Task: estimate the DD-RSH-CAM result for Fe on Ta's site in B-Ta2O5 [C2/c].
Answer: d_min(Fe–O), q = +1 1.86 Å, distance of the Fe atom from the lattice site, charge +1 0.28 Å, d_min(Fe–O), q = -1 1.93 Å, distance of the Fe atom from the lattice site, charge -1 0.15 Å, d_min(Fe–O), q = -2 1.88 Å and distance of the Fe atom from the lattice site, charge -2 0.03 Å